{"compound": "Ba8As5S", "space_group": "I-4", "method": "r2SCAN+rVV10", "main component Vzz of the EFG tensor at S [×10²¹ V/m²]": 1.70, "S-site field-gradient asymmetry parameter": 0.00, "abs(CQ) for S [MHz]": 2.85, "highest S NQR frequency [MHz]": 1.42}
{"compound": "Mn1 Ni6 V1", "space_group": "P4/mmm, no. 123", "method": "r2SCAN meta-GGA", "magnetization M [μB per atom]": 0.7}
{"compound": "C19H18O2", "space_group": "Cc, no. 9", "method": "r2SCAN+rVV10", "dNN(H–O) [Å]": 0.99, "dNN(C–H) [Å]": 1.08, "nearest-neighbour C–C distance [Å]": 1.37}
{"compound": "Au1 Ca1", "space_group": "Pnma, no. 62", "method": "r2SCAN meta-GGA", "interband ε2 at 0.5 eV": 47, "interband ε2 at 0.75 eV": 41, "interband ε2 at 1 eV": 39, "interband ε2 at 1.25 eV": 26, "interband ε2 at 1.5 eV": 16, "interband ε2 at 2 eV": 5.9}
{"compound": "Al5 Ba1 Pd3", "space_group": "Cmcm, no. 63", "method": "r2SCAN meta-GGA", "bulk elastic modulus [GPa]": 92}
{"compound": "Ir6 Sc1 Zr1", "space_group": "P4/mmm, no. 123", "method": "r2SCAN meta-GGA", "interband ε2 at 0.5 eV": 46, "interband ε2 at 0.75 eV": 53, "interband ε2 at 1 eV": 52, "interband ε2 at 1.25 eV": 48, "interband ε2 at 1.5 eV": 27, "interband ε2 at 2 eV": 26}
{"compound": "Pt2 Rh6 W1", "space_group": "C2/m, no. 12", "method": "r2SCAN meta-GGA", "R(450 nm) [%]": 71, "R(550 nm) [%]": 74, "R(633 nm) [%]": 75, "R(650 nm) [%]": 75}
{"compound": "C1 Mo2 Si2 Y2", "space_group": "C2/m, no. 12", "method": "r2SCAN meta-GGA", "Y 4d partial density of states at the Fermi level per eV per Y atom": 0.22, "Mo 4d partial density of states at the Fermi level per eV per Mo atom": 0.46, "Si 3p partial density of states at the Fermi level per eV per Si atom": 0.071, "C 2p partial density of states at the Fermi level per eV per C atom": 0.051}
{"compound": "Ni2 Pt1 Sb6", "space_group": "P-31m, no. 162", "method": "r2SCAN meta-GGA", "R(450 nm) [%]": 68, "R(550 nm) [%]": 67, "R(633 nm) [%]": 65, "R(650 nm) [%]": 65}
{"compound": "Mo6 Ti2 V1", "space_group": "C2/m, no. 12", "method": "r2SCAN meta-GGA", "Ti 3d partial density of states at the Fermi level per eV per Ti atom": 0.93, "V 3d partial density of states at the Fermi level per eV per V atom": 1.20, "Mo 4d partial density of states at the Fermi level per eV per Mo atom": 0.45}
{"compound": "Au3 Bi4 Pr3", "space_group": "I-43d, no. 220", "method": "r2SCAN+rVV10", "formation enthalpy [eV per atom]": -0.9}
{"compound": "As4 Ni2 Pd2 Ti2 Zr1", "space_group": "Pm, no. 6", "method": "r2SCAN meta-GGA", "number of 4d electrons per palladium atom in filled states": 9.2, "centroid of the occupied Pd 4d PDOS (EF = 0) [eV]": -3.74, "number of 4s electrons per arsenic atom in filled states": 1.6, "centroid of the occupied As 4s PDOS (EF = 0) [eV]": -12.16, "number of 4p electrons per arsenic atom in filled states": 3.8, "centroid of the occupied As 4p PDOS (EF = 0) [eV]": -4.29}
{"compound": "Pd2AgSn", "space_group": "Fm-3m", "method": "r2SCAN meta-GGA", "λ at the reflectance dip [nm]": 430, "reflectance at the dip [%]": 27}
{"compound": "DyH2", "space_group": "Fm-3m", "method": "r2SCAN meta-GGA", "interband ε2 at 3 eV": 7.4, "interband ε2 at 5 eV": 4.7}
{"compound": "dhcp La", "space_group": "P63/mmc", "method": "r2SCAN meta-GGA", "mean Bader basin volume V_Bader of La [Å³]": 37.3}
{"compound": "BaSn2VCl8", "space_group": "P-1", "method": "HSE06 hybrid DFT", "calculated Eg^dir [eV]": 3.26, "calculated band gap with SOC [eV]": 3.17}
{"compound": "NaTl2RhF6", "space_group": "Fm-3m", "method": "r2SCAN meta-GGA", "main component Vzz of the EFG tensor at Na [×10²¹ V/m²]": 0.00, "main component Vzz of the EFG tensor at Tl [×10²¹ V/m²]": 0.00, "main component Vzz of the EFG tensor at Rh [×10²¹ V/m²]": 0.00, "main component Vzz of the EFG tensor at F [×10²¹ V/m²]": 13.6, "F-site field-gradient asymmetry parameter": 0.00}
{"compound": "Ba2 Ca1 Cu2 O6 Zn1", "space_group": "P4/mmm, no. 123", "method": "r2SCAN meta-GGA", "shear modulus G [GPa]": 34.7, "Young's modulus of elasticity [GPa]": 92.0, "Poisson coefficient": 0.33, "mass density [g/cm³]": 5.40, "hydrostatic bulk modulus [GPa]": 84.8, "Ranganathan–Ostoja-Starzewski anisotropy index": 3.4}
{"compound": "Br8 Cd1 Mn3", "space_group": "R-3m, no. 166", "method": "r2SCAN+U+rVV10", "Curie-Weiss temperature θCW [K]": 3.4}
{"compound": "Cs4MnAs2S8", "space_group": "P-1", "method": "r2SCAN+rVV10", "Curie-Weiss temperature θCW [K]": -27}
{"compound": "Au4 Ca3 In2 Zn2", "space_group": "P-3m1, no. 164", "method": "r2SCAN meta-GGA", "interband ε2 at 0.5 eV": 58, "interband ε2 at 0.75 eV": 50, "interband ε2 at 1 eV": 30, "interband ε2 at 1.25 eV": 14, "interband ε2 at 1.5 eV": 17, "interband ε2 at 2 eV": 15}
{"compound": "Au2 Ca1", "space_group": "Imma, no. 74", "method": "r2SCAN meta-GGA", "λ at the reflectance dip [nm]": 740, "reflectance at the dip [%]": 40}
{"compound": "Al3 Y2", "space_group": "Fdd2, no. 43", "method": "r2SCAN meta-GGA", "main component Vzz of the EFG tensor at Y [×10²¹ V/m²]": -1.30, "Y-site field-gradient asymmetry parameter": 0.51}
{"compound": "In1 Mn1 Se3 Y1", "space_group": "P21/m, no. 11", "method": "r2SCAN+rVV10 shifted to the HSE06 gap", "refractive index (589 nm, nearly ⊥ ab plane)": 3.00, "n (E ∥ b, λ = 589 nm)": 3.06, "refractive index at 589 nm for light polarized at 5° to a": 3.08}